Computed values

Si3N4, PKA on the Si sublattice, β-Si3N4 type, single 81 eV recoil event from a site 4-fold coordinated by N, 182-atom simulation cell at 0 K, initial velocity along [-0.9 -0.1 1 -0.09], 56° from head-on with a bonded atom, N lying 3.0 Å along the initial line of flight and 1.3 Å off it by r2SCAN molecular dynamics → kinetic energy of the primary knock-on atom at 3.35 fs 73.08 eV, kinetic energy of the primary knock-on atom at 4.82 fs 68.91 eV, kinetic energy of the primary knock-on atom at 7.38 fs 61.84 eV, kinetic energy of the primary knock-on atom at 11.22 fs 46.83 eV, kinetic energy of the primary knock-on atom at 16.23 fs 43.46 eV, kinetic energy of the primary knock-on atom at 24.22 fs 30.23 eV
bare monoclinic ZrO2(-111), etch step CF3I(g) → CF3 (on 1 O and 1 Zr) + I (on 2 Zr) (CF3I breaking its C-I bond), 1.33 nm² cell by r2SCAN+rVV10 → zero-point energy correction to the barrier relative to the adsorbed reactant -0.03 eV, ΔZPE (separated reactants → TS) -0.02 eV, ZPE(adsorbed reactant state) − ZPE(separated reactants) 0.02 eV, ZPE(product) − ZPE(separated reactants) 0.05 eV
InGaZnO4 in the amorphous phase, O atom (bonded to 1 In, 1 Ga and 1 Zn; to 1 In, 1 Ga and 2 Zn without the defect; 2.93 Å from the defect) at an O vacancy (charge +2; the missing O was bonded to 1 Ga and 2 Zn; nearest metals Zn at 2.3 Å, Zn at 3.0 Å, Ga at 3.4 Å, Zn at 3.5 Å and Ga at 3.6 Å) by r²SCAN (remark: such values missed their lab check; a learned potential made the glass; includes a lasting rearrangement of the glass) → ¹⁷O QCC (C_Q) 2.82 MHz, asymmetry parameter η of the electric field gradient tensor 0.85
complex of one oxygen vacancy and 2 hydrogen atoms near the a-Al2O3/a-InGaZnO4 interface, within non-crystalline InGaZnO4, 1.5 Å from interface no. 1 by HSE (remark: one site in one model; a nearby site is lower; a lower state of another sort isn't counted; a lower structure may be missing; the passivant doesn't stay bonded at the defect; includes a wider rearrangement of the stack; not checked against measurements) → binding energy (positive if bound) relative to 2 separate atoms of interstitial H 4.7 Å into the amorphous InGaZnO4, Fermi level at the VBM of amorphous InGaZnO4 -0.74 eV, H binding energy, positive when bound, referenced to 2 separate H_i 4.7 Å into a-InGaZnO4, EF at mid-gap of a-InGaZnO4 -0.74 eV
reaction Mo(CH2CHCH2)Cp(CO)2* + H* → MoCp(CO)2* + CH3CHCH2* on Mo(321) by optB88-vdW//rev-vdW-DF2 (remark: this method puts whole depositions too far uphill) → energy of reaction with all species adsorbed separately -0.43 eV
aqueous oxidation of the Si-Si bond of Si(OH)3-SiH3 (a cluster model of silicon) by peracetic acid with HF, nonconcerted oxidation, 3 additional explicit H₂O, 1 M preformed etchant complex by r2SCAN-D4/SMD//B3LYP-D4 (remark: this method missed its lab check) → complexation free energy at 25 °C (reactant complex minus separated reactants) 9.4 kJ mol⁻¹, relative Gibbs free energy of TS1 (Si-O bond forming and 2 H transfers, 25 °C, separated reactants set to zero) 56.4 kJ mol⁻¹, ΔGIM relative to the sum of the isolated reactants (adduct intermediate, T = 25 °C) 53.8 kJ mol⁻¹, Gibbs free energy of TS2 (Si–O formation, Si–Si and O–O cleavage, H transfer) relative to the separated reactants at 25 °C 41.2 kJ mol⁻¹, Gibbs free energy change from the separated reactants to the product complex at 25 °C -527.1 kJ mol⁻¹
step in which adsorbed CHCHCHCHC and adsorbed O react to give adsorbed CHCCHCHC and adsorbed OH on W(110) by harmonic transition-state theory on RPBE//rev-vdW-DF2 → common logarithm of the rate constant of the forward reaction in s⁻¹ per site, at 200 °C and unit coverages -2.9, common logarithm of the rate constant of the forward reaction in s⁻¹ per site, at 300 °C and unit coverages -0.1, common logarithm of the rate constant of the forward reaction in s⁻¹ per site, at 400 °C and unit coverages 1.9, log10 of the reverse rate constant in s⁻¹ at 300 °C, per site at unit coverages 4.0
Si(111) with one F on each top Si atom, etch step (*Si)3Si• + SF6(g) → (*Si)3SiF + SF5(g) (the dangling bond taking F from SF6), 1.15 nm^2 surface supercell by HSE06-D3(BJ)//r2SCAN+rVV10 with a CCSD(T) cluster correction (remark: this method missed its lab check on barriers; semilocal DFT tends to lower or remove radicals' barriers) → activation energy Ea, referenced to the adsorbed state 0.97 eV, apparent activation barrier relative to the separated reactants 0.80 eV, reverse barrier from the adsorbed products 2.09 eV, highest overall barrier between any state and a later state, with the desorption step counted 0.97 eV
coincidence interface of Si-terminated CoSi2(111) with bcc Ta(110), coincidence lattice with 5:8 surface cells, θ = 24.7°, ε(Ta) = 0.5%, -1.5% by RPBE (remark: the same calculation in r2SCAN missed its lab check; an idealized interface) → thermodynamic work of adhesion 3.29 J/m2
electron-induced loss of a singly charged chlorine cation from gas-phase ZrF3Cl leaving neutral ZrF3 and 2 free electrons by PBE0-D3(BJ)//ωB97X-D3(BJ) (remark: not checked against measurements) → thermochemical reaction threshold ΔE(0 K) 18.01 eV
bare Rh(111) surface relative to amorphous SiO2 with 4.1 OH nm⁻², initial uptake of MoCl5 with no inhibitor, precursor pressure of 10 Pa by transition-state theory on r2SCAN+rVV10 (no better than guessing on published processes) (remark: this method missed its lab check on sticking probabilities; first steps on ideal surfaces, not a film's selectivity; one patch of a glass that a learned potential made; the slab has a lower form; this approach missed its lab check on selectivity; uptake on Rh(111) may be too high; uptake on SiO2 may be too low) → log10 of the relative uptake rate on Rh(111) versus SiO2 at 250 °C 1.0, log10 of the relative uptake rate on Rh(111) versus SiO2 at 400 °C 1.8, log10 of the relative uptake rate on Rh(111) versus SiO2 at 550 °C 2.2
cubic Y2O3, O vacancy defect (VO), net magnetization 1 μB (q = +1), 0 μB (q = 0) by r2SCAN + one-dimensional multiphonon theory with HSE06 coupling (remark: other routes probably dominate; such values missed their lab check badly, and real capture can be far faster) → electron capture cross-section σn at room temperature via direct multiphonon emission, defect charge q = +1 before capture 6.3e-14 cm²
β-Ga2O3 in C2/m, Pd on Ga's site, on the 4i site with 6 O neighbours at a mean 2.00 Å by HSE (remark: this charge state isn't settled) → closest palladium–oxygen distance, charge state +1 1.97 Å, magnitude of the Pd displacement from its lattice site for defect charge +1 0.09 Å, closest palladium–oxygen distance, charge state 0 1.97 Å, magnitude of the Pd displacement from its lattice site for defect charge 0 0.07 Å, closest palladium–oxygen distance, charge state -1 2.11 Å, magnitude of the Pd displacement from its lattice site for defect charge -1 0.02 Å
the gas-phase reaction ScMe3 → ScMe2 + Me by a collision-limit estimate on r2SCAN-D4//PBE0-D3(BJ) (remark: not checked against measurements) → log10 of the upper limit to the high-pressure-limit rate constant (s⁻¹) at 200 °C -12.2, log10 of the upper limit to the high-pressure-limit rate constant (s⁻¹) at 300 °C -7.1, log10 of the upper limit to the high-pressure-limit rate constant (s⁻¹) at 400 °C -3.6
Ta in Im-3m, no. 229, self-supporting film (orientation (110), thickness 0.23 nm), thickness of 1 atomic plane by RPBE on rescaled r2SCAN geometries (remark: not checked against measurements) → E − E_bulk per atom at 0 K 2.768 eV/atom, effective surface energy γ_eff at 0 K (excess energy per nominal area) 2.81 J/m2
Σ5 (210)[001] symmetric tilt grain boundary of Cu3Au-type Al3Sc with substitutional Zn on Sc sites, 2.68 at/nm² of solute by LAK + Landauer transport (remark: the same calculation in r2SCAN missed its lab check on pure metals' clean boundaries; may not be converged) → ΔRA relative to the clean boundary 0.56 fΩ m², resistance–area product (RA) 2.12 fΩ m², mean electron reflection probability 54.9 %, specific Landauer conductance (per unit area) 0.2590 ×10¹⁵ S/m²